DFT results

compound; space group; system; functional; result; measured
alpha-B2O3; -; -; r²SCAN; E_f -2.5 eV/atom; formation enthalpy -1272.8 kJ/mol (hexagonal, 298 K)
KGaSn2Se6; P1, No. 1; -; r²SCAN+rVV10; E_f -0.7 eV/atom; -
TiP2; Pnma, No. 62; compare: mixture; RPBE; "volume V from the Hammer–Hansen–Nørskov functional (RPBE) 14.55 Å^3/atom; E_form (GGA-RPBE) -0.776 eV/atom"; -
NiBeSi; Pnma; no spin; PBE; average volume per atom 10 Å^3/atom; -
CaZn(CO3)2; R32, No. 155; -; HSE06; magnetization M 0.0 μB/atom; -
Y3BiSe6; P21/m, No. 11; -; HSE06; calculated direct band gap 1.68 eV; -
RbAs3O4Cl2; P1, No. 1; -; r²SCANh; calculated VBM–CBM gap 4.7 eV; -
Ba3Al2O5Br2; I4/mmm, No. 139; -; r²SCAN0; "calculated direct band gap 5.94 eV; density 5.47 g/cm3"; -
Ba2TiReO6; R-3m, No. 166; -; r²SCAN+U; decomposition energy ΔEd (compound minus competing phases) 9 meV atom⁻¹; -
elpasolite Cs2NaYCl6; -; -; GW (G0W0 from r²SCAN); calculated VBM–CBM gap 8.5 eV; -
Na2CoO3; C2/m, No. 12; -; r²SCAN+U; average volume per atom 10 Å^3/atom; -
Ac2TeSeF2; P4/nmm, No. 129; -; r²SCAN+rVV10; magnetization M 0.0 μB/atom; -
Na3LaO3; P-31m, No. 162; -; r²SCAN; average volume per atom 16 Å^3/atom; -
HfS2Br2; C2/m, No. 12; -; r²SCAN+rVV10; "density 5.16 g/cm3; decomposition energy ΔEd (compound minus competing phases) 18 meV atom⁻¹; cohesive energy 4.48 eV/atom"; -
KPt4SbTe3; C2/m, No. 12; -; r²SCAN; average volume per atom 29 Å^3/atom; -
W4ReSi2B; I4/mcm; -; r²SCAN; magnetization M 0.0 μB/atom; -
Ac2HAsO2; Imm2, No. 44; -; LDA; average volume per atom 19 Å^3/atom; -
YIn2N3; Cmc21, No. 36; -; r²SCAN; magnetization M 0.0 μB/atom; -
Mn2FeWO6; P1, No. 1; -; r²SCAN+U; "maximum local magnetic moment 4.17 μB; Js 0.00 T; lowest energy among non-FM spin configurations, referenced to FM -31 meV per magnetic atom"; -
CaMn2O4; Ama2; -; r²SCAN+rVV10; "density 4.80 g/cm3; decomposition energy ΔEd (compound minus competing phases) 26 meV atom⁻¹; cohesive energy 5.46 eV/atom"; CaMn2O4 (marokite, Pbcm): density 4.63 g/cm³ (single crystal, X-ray density)
Al3SiO5N; P1; -; HSE06; calculated VBM–CBM gap 6.5 eV; -
Ni2TiIrO6; R3, No. 146; -; r²SCAN; magnetization M 0.3 μB/atom; -
Li4ZnF6; P-31m, No. 162; -; r²SCAN; E_f -3.0 eV/atom; -
Rb2TeSe4; C2/m, No. 12; -; G0W0 with spin-orbit coupling; calculated VBM–CBM gap 1.9 eV; -
Rb3Ru2Br9; R3m; -; r²SCAN; E_f -1.1 eV/atom; -
KFeCr4Se8; F-43m, No. 216; -; r²SCAN; "density 4.78 g/cm3; decomposition energy ΔEd (compound minus competing phases) 152 meV atom⁻¹; cohesive energy 3.55 eV/atom"; -
Na2CuFeO4; P21/m; -; r²SCAN+U; E_f -1.5 eV/atom; -
Rb2Li8Be2O7; Cm; -; PBE; "density 2.71 g/cm3; decomposition energy ΔEd (compound minus competing phases) 68 meV atom⁻¹; cohesive energy 4.16 eV/atom"; -
ScCrO3; R3c, No. 161; -; PBE; calculated direct band gap 1.66 eV; -
CsFeO2; Ima2, No. 46; -; r²SCAN+U, an upper bound; "potential well depth ΔE of the polar state 20.7 meV atom⁻¹; barrier height ΔE for switching the polarization from +P to −P 20.7 meV atom⁻¹"; -
Cu(OH)F; Pna21, No. 33; -; r²SCANh; "electronic band gap (r2SCANh hybrid meta-GGA) 2.60 eV; minimum direct gap minus fundamental gap from r2SCANh 0.22 eV"; -
ZnMnCrO4; C2/c, No. 15; -; r²SCAN; "maximum altermagnetic spin splitting 0.24 eV; mean altermagnetic spin-splitting energy ⟨ΔE⟩ 0.047 eV; energy of the lowest non-altermagnetic order relative to the lowest altermagnetic order 11.7 meV per magnetic atom"; -